Computed values

With TASK, we obtain for In2Au3 (Fddd) a theoretical band gap Eg of 0.00 eV.
With rev-vdW-DF2, we obtain for TiHf2SiO8 (P2/m) (pressure: 3 GPa) a theoretical band gap Eg of 2.11 eV.
With B3PW91, we obtain for BiInZn3Se6 (R3) a theoretical band gap Eg of 2.36 eV.
With LDA+U, we obtain for Cs2NaRhF6 (Fm-3m) a theoretical band gap Eg of 1.88 eV.
Calculations on Ta2Hf3SbN6 (P3m1) (cell parameters taken from Hf3Ta2WN6) with HSE06 yield a theoretical band gap Eg of 0.00 eV.
With r2SCAN, we obtain for PbPt7 (Fm-3m) a theoretical band gap Eg of 0.00 eV.
With r2SCAN, we obtain for BiScBa2N6 (P4/mmm) (+2.4% uniaxial strain parallel to [110]) a theoretical band gap Eg of 0.00 eV.
Calculations on Zn7PbO8 (P3m1) (+3% biaxial strain parallel to (0001)) with r2SCAN yield a theoretical band gap Eg of 1.35 eV.
Calculations on ordered OsSbTe0.5S0.5 (P-1) with BLYP yield a theoretical band gap Eg of 0.65 eV.
Calculations on PbCsBr3 (P4/mbm) (-2% uniaxial strain parallel to [100]) with r2SCAN yield a theoretical band gap Eg of 2.20 eV.
With LDA, we obtain for ordered Ge0.5Sn0.5STe (P-3m1) a theoretical band gap Eg of 0.00 eV.
Calculations on ordered Al0.75Ga0.25O (C2) with HSE12 yield a theoretical band gap Eg of 3.56 eV.